Computed values

At the DD-PBE0 on HSE06 geometries level, Se on Si's site next to a vacancy of Si in diamond cubic Si (space group Fd-3m) (charge -1, spin 1/2, about Cs symmetry, nucleus: Si with 4 Si at 2.36 Å, 4.08 Å from the atom with the most spin, mean of 2 alike) (remark: sensitive to the k-mesh) shows a net spin within the atom's Voronoi cell of 0.017 electrons.